compound & symmetry & system & method & remark & result \\
\hline
silicon (100)-(2×1) with a single hydrogen on each dimer atom & - & etch step F2(g) → 2 F (together on a further Si), with the surface's Si-Si and Si-H parted, and Si-H formed (the first reaction of F2 near the Si-Si dimer bond of (*Si)2(*SiH)SiF), 1.18 nm² supercell & transition-state theory on RPBE//r2SCAN+rVV10 & r2SCAN+rVV10 missed its lab check on barriers; another bond may react more easily; the saddle may be that of another motion & log10 of the reaction rate per free site (s⁻¹) from the gas at 1 Torr and 25 °C 1.6; log10 of the reaction rate per free site (s⁻¹) from the gas at 1 Torr and 250 °C 2.5; log10 of the reaction rate per free site (s⁻¹) from the gas at 1 Torr and 600 °C 3.2 \\
gaseous SO2Br & - & name: bromodioxosulfur & binary-encounter-Bethe (BEB) theory on G0W0 levels//ωB97X-D3(BJ) & not checked against measurements & electron kinetic energy at the ionisation cross-section peak (E_peak) 80 eV \\
aluminium & Fm-3m & He bound to a monovacancy, He coordinated by 12 Al, vacancy formation energy included, referenced to He gas & r2SCAN+rVV10 on rescaled r2SCAN geometries & not checked against measurements & E_sol (no ZPE) 1.93 eV; solution energy including r2SCAN zero-point energy 2.01 eV \\
antipolar orthorhombic (Pbca) HfO2 with Ti on 6.25% of the cation sites & - & clamped to the polar phase's (001) plane at +1% biaxial strain, in its own lowest orientation, one quasi-random Hf30Ti2O64 cell & PBEsol & not checked against measurements & total energy relative to the ferroelectric orthorhombic (Pca2_1) film -15.5 meV per formula unit \\
a-GaZnO (Ga:Zn = 1:2) & - & Zn atom (neighbours O at 1.87 and 1.88 Å; nearest metal Zn at 2.59 Å; 2.51 Å from the defect) at an O vacancy holding one H (charge 0; as H on metal; the missing O was bonded to 1 Ga and 3 Zn; nearest metals Ga at 2.0 Å, Zn at 2.0 Å, Zn at 2.5 Å, Zn at 2.5 Å and Zn at 2.8 Å) & r2SCAN & a learned potential made the glass; this form is never the stable one in HSE06 & integrated s spin density within the atom's PAW sphere 0.069 electrons; np↑ − np↓ within the atomic PAW sphere 0.062 electrons; nd↑ − nd↓ in the atom's PAW sphere 0.015 electrons \\
the gas-phase silylation MgCp2 + SiH4 → Mg(SiH3)Cp + CpH & - & - & ωB97M-V//ωB97X-D3(BJ) & not checked against measurements & enthalpic barrier at 298 K from infinitely separated reactants along the singlet reaction path 161.8 kJ/mol \\
the reaction ScBr3* + H* → ScBr2* + HBr* on Sc/Si-terminated ScSi(010) (axes c < a < b) & - & - & r2SCAN+rVV10//rev-vdW-DF2 & this method puts whole depositions too far uphill & surface reaction energy ΔE, each adsorbate in its own cell 3.24 eV \\
V-substituted β-Ga2O3 (C2/m, V on Ga sites, V/(V+Ga) = 4.17 at.%, 1.6×10²¹ cm⁻³) & - & neutral impurity under periodic boundary conditions, site surrounded by 6 O, site-symmetry group m (Cs), cell held at the undoped r2SCAN lattice, without spin-orbit coupling & LAK on r2SCAN geometries & not checked against measurements & valence-band shift ΔEv relative to the undoped crystal, aligned at the host cores -0.012 eV; unfolded spectral weight of the valence band maximum 99 %; fraction of the valence band edge state on vanadium 0.1 %; VBM spin splitting (minority − majority) 0.003 eV; energy shift of the bottom of the conduction band on doping, with the cores of the host atoms lined up 0.115 eV; band-unfolding weight of the CBM state 96 % \\
nickel monoaluminide & Pm-3m & pure shear stress on the (110) plane in the [1-10] direction & r2SCAN & - & shear-induced dilatation at 1.4% shear strain 0.0 %; shear-induced dilatation at 3.5% shear strain 0.0 %; shear-induced dilatation at 7% shear strain 0.2 %; shear-induced dilatation at 10.5% shear strain 0.3 %; shear-induced dilatation at 14% shear strain 0.4 %; shear-induced dilatation at 17.5% shear strain 0.6 % \\
monoclinic hafnium(IV) oxide & P21/c & Y on the Hf site paired with Li in an interstitial position, charge -1, spin 1/2, about C1 symmetry, nucleus: Hf with 7 O at 2.06 to 2.27 Å and 1 Li at 2.44 Å, with the most spin & HSE06 & hardly checked against measurements for such a metal; this charge is never the stable one; the orbital term is left out, and may be large; the isotropic part lacks core polarization & smallest-magnitude principal value of the ¹⁷⁷Hf hyperfine tensor -6.80 MHz; principal component of A(¹⁷⁷Hf) with the second-largest magnitude 12.7 MHz; principal component of A(¹⁷⁷Hf) with the largest absolute value -14.8 MHz \\
amorphous indium gallium zinc oxide with an atomic ratio of In:Ga:Zn = 2:3:1 & - & O atom (neighbours Ga at 2.02 Å (which has 5 O), In at 2.11 Å (4 O), In at 2.14 Å (5 O); 2.54 Å from the defect) at an O vacancy (charge 0; the missing O was bonded to 2 In and 2 Ga; nearest metals Ga at 1.6 Å, In at 2.0 Å, In at 2.2 Å, Ga at 2.2 Å and Zn at 3.5 Å) & r2SCAN & such values missed their lab check; a learned potential made the glass & ¹⁷O quadrupolar coupling constant C_Q 5.19 MHz; asymmetry parameter η of the electric field gradient tensor 0.37 \\
decomposition of adsorbed Ni(C2H4)Cl to adsorbed NiCl and adsorbed C2H4 on the Ni(111) surface & - & - & optB88-vdW//rev-vdW-DF2 & the same calculation in rev-vdW-DF2 missed its lab check & activation energy (Ea) relative to the adsorbed reactant state 0.51 eV \\
silicon substituting for gallium near the interface of amorphous Al2O3 on amorphous InGaZnO4 & - & 0.3 Å from interface 2 in a-InGaZnO4, coordinated by 5 O & HISS & one site in one model; a metastable level in HSE06; involves a charge at which the stack's own anions bond to each other; not converged with the cell's size; an unsure charge correction; the same calculation in HSE06 missed its lab check & (+3/+2) charge transition level above the a-InGaZnO4 VBM 2.01 eV \\
3C-carborundum & F-43m & Ag on the Si site, 3C polytype, charge -2, spin 1/2, about C3v symmetry, nucleus: Si with 4 C at 1.82 to 1.90 Å, 4.97 Å from the atom with the most spin, mean of 3 alike & r2SCAN on HSE06 geometries & - & N↑ − N↓ in the atom's Voronoi cell 0.013 electrons \\
InGaZnO4 (amorphous, low density, 5.24 g/cm³) & - & O atom (neighbours Ga at 1.83 Å (which has 4 O), In at 2.15 Å (5 O), In at 2.18 Å (5 O)), defect-free, melt-quenched sample 5, broadened by 1 eV, energy scale aligned to the experimental peak of ZnO & LAK with a full core hole on r2SCAN geometries & such values missed their lab check; a learned potential made the glass & oxygen K-edge XAS onset (0.25 Mb cross-section threshold) 531.64 eV; centroid energy of the O K-edge absorption spectrum between 528 and 548 eV 538.20 eV; O K-edge NEXAFS peak position (1st of 2) 533.2 eV; position of the 2nd of 2 oxygen K-edge absorption peaks 541.3 eV \\
α-Al2O3 & R-3c & Ga on Al's site next to La on Al's site, charge 0, atom: O with 2 Al at 1.84 to 1.94 Å, 1 Ga at 1.88 Å and 1 La at 2.46 Å, 1.9 Å from the defect & PBEsol ΔSCF on r2SCAN geometries & such values missed their lab check & O 1s BE shift vs. pristine crystal -0.51 eV \\
gas-phase protolysis SiH(N(CH3)2)(OH)2 + H2O → Si(N(CH3)2)(OH)3 + H2 & - & - & PBE0-D3(BJ)//ωB97X-D3(BJ) & the same calculation in ωB97M-V missed its lab check on activation energies & enthalpic barrier at 298 K from infinitely separated reactants along the singlet reaction path 112.0 kJ/mol \\
wurtzite AlN & P63mc & Sb on N's site, charge +2, spin 1, about Cs symmetry, nucleus: N with 4 Al at 1.87 to 1.90 Å, 3.04 Å from the atom with the most spin & PBEsol on HSE06 geometries & - & isotropic part of the nitrogen-14 hyperfine tensor 3.59 MHz; ¹⁴N anisotropic hyperfine constant b (A∥ = a + 2b) 1.74 MHz; ¹⁴N NQCC 0.41 MHz; N↑ − N↓ in the atom's Voronoi cell 0.069 electrons \\
monoclinic ZrO2 & P21/c & Ga on Zr's site next to Nb on Zr's site, charge -1, spin 1/2, about C1 symmetry, nucleus: Zr with 7 O at 2.06 to 2.27 Å, 3.43 Å from the atom with the most spin & DD-PBE0 on HSE06 geometries & hardly checked against measurements for such a metal; the isotropic part is numerically unsure by about 3 MHz; the isotropic part lacks core polarization & isotropic component of the ⁹¹Zr hyperfine tensor -11.8 MHz \\
bare Mo(110) & - & band of the C-H stretch of CH3 bonded to Al and Mo (the higher in wavenumber of 2 such; one mode per cell) at the reacting site after the step AlHMe2 → AlMe2* + H*, 1.1 nm² cell & PBEsol & such values missed their lab check in r2SCAN+rVV10; the product may have lower forms & ν̃_harm 2957 cm^-1 \\
near-interfacial C-site Si in the SiO2/4H-SiC(11-20) system & - & in 4H-SiC, d = 6.8 Å from interface 1, site CN = 4 (Si) & HISS & one site in one model; the same calculation in HSE06 missed its lab check & spacing of the (q/q−1) and (q+1/q) charge transition levels, U_eff = ε(q/q−1) − ε(q+1/q), at q = +1 0.54 eV \\
HfO2/SiO2/Si0.75Ge0.25(001) (channel strained to Si) & - & O atom (bonded to 1 B at 1.33 Å and 1 Si at 1.66 Å with an angle of 136°; bonded to the added B; 0.2 Å into the Si0.75Ge0.25 from the Si0.75Ge0.25/SiO2 interface at the channel's lower face) at a Si dangling bond (backed by two Ge and one O) with B in place of the Si (charge 0; 0.9 Å into the Si0.75Ge0.25 from the Si0.75Ge0.25/SiO2 interface at the channel's lower face) in a stack & r2SCAN ΔSCF on HSE06 geometries & atoms' shifts narrowly missed their lab check; one small model of the interface; the alloy is an ordered stand-in & EB(O 1s, with defect) − EB(O 1s, same atom without defect) 0.52 eV \\
reaction Ti(N(CH3)2)2Cl2* → Ti(N(CH3)2)2Cl* + Cl* on Si-terminated C54-TiSi2(111) precovered with 7.3 CH3 per nm² & - & supercell area of 1.36 nm² & rev-vdW-DF2 & this method missed its lab check on clean surfaces' barriers; the surface itself rearranges; the layer rearranges into a lower form than its reference; an adsorbed state may be short-lived; the layer has a lower arrangement that the search missed; counts from the reactant's rearranged layer; the top may be too high, as its layer is in a higher form than the reactant's; may include a further rebuilding of the surface & activation energy (Ea) relative to the adsorbed reactant state 1.53 eV \\
(0001)-oriented wurtzite-phase ZnO, surface-hydroxylated to 5.6 bridging OH groups/nm² & - & Si atom (bonded to N and 3 C) of intact adsorbed SiMe3(NMe2), coverage = 0.92/nm2 & r2SCAN ΔSCF on r2SCAN+rVV10 geometries & its lab check passed, but had no case like this; the slab has an unscreened polarization field; the slab's own field lowers the top's lines by roughly 0.2 eV against the substrate's; a bond of the surface opens & EB(Si 2p3/2) (adsorbate-free surface E_vac = 0, calibrated to one experimental line) 104.88 eV \\